{"formula": "Np₃AgTl₄O₁₂", "sg": "Im-3m", "xc": "r2SCAN+U", "atomic volume [Å³/atom]": 16.0}